Computed values

formula, system, theory, remark, thermodynamic charge transition level ε(+1/-1) referenced to the In0.5Ga0.5As valence band maximum [eV]
H interstitial near the Al2O3/In0.5Ga0.5As(110) interface, "0.3 Å into the amorphous Al2O3 from interface 2, the lower (110) face of In0.5Ga0.5As against Al2O3, bonded to 1 As at charge +1, bonded to 1 Al + 1 Ga at charge -1", TASK, one site in one model; includes a wider rearrangement of the stack; the same calculation in HSE06 missed its lab check, 0.81